First-principles data

With PBE0-D3(BJ)//ωB97X-D3(BJ), we obtain for the gas-phase dissociative ionization e⁻ + InCl2(NMe3) → InCl2 + NMe3⁺ + 2 e⁻ (remark: not checked against measurements) a 0 K thermochemical threshold energy of 8.66 eV.
Calculations on the reaction PCl5(g) + e⁻ → PCl4(g) + Cl⁻(g) with ωB97M-V//ωB97X-D3(BJ) (remark: not checked against measurements) yield a 0 K thermochemical threshold energy of -1.22 eV.
With r2SCAN-D4//ωB97X-D3(BJ), we obtain for the gas-phase dissociative ionization e⁻ + SnCp → Sn⁺ + Cp + 2 e⁻ (remark: not checked against measurements) a 0 K thermochemical threshold energy of 9.60 eV.
Calculations on the gas-phase ion-pair formation e⁻ + AlH(NHtBu) → Al(NHtBu)⁺ + H⁻ + e⁻ with CCSD(T)//ωB97X-D3(BJ) (remark: not checked against measurements) yield a 0 K thermochemical threshold energy of 8.93 eV.
Calculations on the gas-phase dissociative ionization e⁻ + SnH2(OMe) → SnH2 + OCH3⁺ (rearranged) + 2 e⁻ with PBE0-D3(BJ)//ωB97X-D3(BJ) (remark: not checked against measurements) yield a 0 K thermochemical threshold energy of 9.46 eV.
With r2SCAN-D4//ωB97X-D3(BJ), we obtain for the gas-phase dissociative electron attachment e⁻ + Ru(iPrCp)2 → Ru(iPrCp)⁻ + iPrCp (remark: not checked against measurements; a ground state's spin is unsure) a 0 K thermochemical threshold energy of 5.19 eV.
With CCSD(T)//ωB97X-D3(BJ), we obtain for the process C3H6(g) + e⁻ → CH3CCH2(g) + H⁺(g) + 2e⁻ (parent molecule: propene) a 0 K thermochemical threshold energy of 18.17 eV.
Calculations on the reaction MoCl4I(g) + e⁻ → MoCl3I(g) + Cl⁻(g) with PBE0-D3(BJ)//ωB97X-D3(BJ) (remark: not checked against measurements) yield a 0 K thermochemical threshold energy of -1.60 eV.
With ωB97M-V//ωB97X-D3(BJ), we obtain for the gas-phase dissociative electron attachment e⁻ + TiHF3 → TiF3 + H⁻ (remark: not checked against measurements) a 0 K thermochemical threshold energy of 1.55 eV.
Calculations on the gas-phase ion-pair formation e⁻ + Sn(allyl)2 → Sn(allyl)⁺ + allyl⁻ + e⁻ with B2GP-PLYP-D3(BJ)//ωB97X-D3(BJ) (remark: not checked against measurements) yield a 0 K thermochemical threshold energy of 7.71 eV.
Calculations on the reaction TaF3Cl(g) + e⁻ → TaF3⁺(g) + Cl⁻(g) + e⁻ with PBE0-D3(BJ)//ωB97X-D3(BJ) (remark: not checked against measurements) yield a 0 K thermochemical threshold energy of 8.82 eV.
With r2SCAN-D4//ωB97X-D3(BJ), we obtain for the gas-phase ion-pair formation e⁻ + RhHCl2 → RhHCl⁺ (rearranged) + Cl⁻ + e⁻ (remark: not checked against measurements; a ground state's spin is unsure) a 0 K thermochemical threshold energy of 8.13 eV.
With CCSD(T)//ωB97X-D3(BJ), we obtain for the gas-phase dissociative ionization e⁻ + SiFClBr → SiFBr⁺ + Cl + 2 e⁻ (remark: not checked against measurements) a 0 K thermochemical threshold energy of 12.59 eV.
With CCSD(T)//ωB97X-D3(BJ), we obtain for the gas-phase dissociative ionization e⁻ + BH2(tBu) → BH(tBu)⁺ (rearranged) + H + 2 e⁻ (remark: not checked against measurements) a 0 K thermochemical threshold energy of 10.44 eV.
Calculations on the process GeH2(GeH3)(g) + e⁻ → GeH(GeH3)(g) + H⁺(g) + 2e⁻ with CCSD(T)//ωB97X-D3(BJ) (remark: not checked against measurements) yield a 0 K thermochemical threshold energy of 16.10 eV.
Calculations on the gas-phase dissociative electron attachment e⁻ + Si(SiMe3)F2 → Si(SiMe3)F⁻ + F with PBE0-D3(BJ)//ωB97X-D3(BJ) (remark: not checked against measurements) yield a 0 K thermochemical threshold energy of 4.38 eV.
Calculations on the gas-phase dissociative ionization e⁻ + ZrMeCl → ZrMe⁺ + Cl + 2 e⁻ with PBE0-D3(BJ)//ωB97X-D3(BJ) (remark: not checked against measurements; a ground state's spin is unsure) yield a 0 K thermochemical threshold energy of 11.38 eV.
Calculations on the reaction MnBr3(g) + e⁻ → MnBr2⁺(g) + Br⁻(g) + e⁻ with ωB97M-V//ωB97X-D3(BJ) (remark: not checked against measurements; spin-contaminated) yield a 0 K thermochemical threshold energy of 8.04 eV.
Calculations on dissociative ionization of gas-phase TaOF by electron impact to give TaO⁺ + F + 2e⁻ with CCSD(T)//ωB97X-D3(BJ) (remark: not checked against measurements) yield a 0 K thermochemical threshold energy of 13.84 eV.
Calculations on the gas-phase dissociative ionization e⁻ + Sb(iPr)Cl2 → SbCl2⁺ + iPr + 2 e⁻ with CCSD(T)//ωB97X-D3(BJ) (remark: not checked against measurements) yield a 0 K thermochemical threshold energy of 10.61 eV.
With r2SCAN-D4//ωB97X-D3(BJ), we obtain for the gas-phase ion-pair formation e⁻ + CrO2Br2 → CrOBr2⁺ + O⁻ + e⁻ (remark: not checked against measurements; the double hybrid and the other functionals disagree) a 0 K thermochemical threshold energy of 12.87 eV.
Calculations on the gas-phase dissociative electron attachment e⁻ + SiMe2(NHtBu) → SiMe(NHtBu) + CH3⁻ with ωB97M-V//ωB97X-D3(BJ) (remark: not checked against measurements) yield a 0 K thermochemical threshold energy of 1.86 eV.
With B2GP-PLYP-D3(BJ)//ωB97X-D3(BJ), we obtain for the BHCl⁻ + F dissociation channel of electron attachment to an isolated BHFCl molecule (remark: not checked against measurements) a 0 K thermochemical threshold energy of 6.63 eV.
Calculations on the gas-phase dissociative ionization e⁻ + Ta(NtBu)(OH) → Ta(NtBu)⁺ + OH + 2 e⁻ with ωB97M-V//ωB97X-D3(BJ) (remark: not checked against measurements; spin-contaminated; a ground state's spin is unsure) yield a 0 K thermochemical threshold energy of 12.01 eV.
Calculations on the gas-phase ion-pair formation e⁻ + MeCp → C6H6⁺ (SMILES CC1=CC=C[C]1) + H⁻ + e⁻ (parent molecule: methylcyclopentadienyl radical) with ωB97M-V//ωB97X-D3(BJ) (remark: not checked against measurements; a ground state's spin is unsure) yield a 0 K thermochemical threshold energy of 12.25 eV.
With ωB97M-V//ωB97X-D3(BJ), we obtain for the gas-phase dissociative ionization e⁻ + SnH3(NHMe) → SnH3⁺ + NHMe + 2 e⁻ (remark: not checked against measurements) a 0 K thermochemical threshold energy of 10.35 eV.
Calculations on the gas-phase dissociative electron attachment e⁻ + BMe2(SiCl3) → BMe2 + SiCl3⁻ with B2GP-PLYP-D3(BJ)//ωB97X-D3(BJ) (remark: not checked against measurements) yield a 0 K thermochemical threshold energy of 0.94 eV.
With PBE0-D3(BJ)//ωB97X-D3(BJ), we obtain for the RhCl2⁻ + O dissociation channel of electron attachment to an isolated RhOCl2 molecule (remark: not checked against measurements) a 0 K thermochemical threshold energy of 0.19 eV.
Calculations on dissociative ionization of gas-phase SiOF2 by electron impact to give SiF2⁺ + O + 2e⁻ with PBE0-D3(BJ)//ωB97X-D3(BJ) (remark: not checked against measurements) yield a 0 K thermochemical threshold energy of 15.73 eV.
With B2GP-PLYP-D3(BJ)//ωB97X-D3(BJ), we obtain for the gas-phase dissociative electron attachment e⁻ + TaOF3 → TaOF2⁻ + F (remark: not checked against measurements) a 0 K thermochemical threshold energy of 4.74 eV.
With ωB97M-V//ωB97X-D3(BJ), we obtain for the gas-phase dissociative ionization e⁻ + AlH2(NEtMe) → AlH(NEtMe)⁺ + H + 2 e⁻ (remark: not checked against measurements) a 0 K thermochemical threshold energy of 9.81 eV.
Calculations on the RuH(PF3)2⁻ + H dissociation channel of electron attachment to an isolated RuH2(PF3)2 molecule with B2GP-PLYP-D3(BJ)//ωB97X-D3(BJ) (remark: not checked against measurements) yield a 0 K thermochemical threshold energy of 0.43 eV.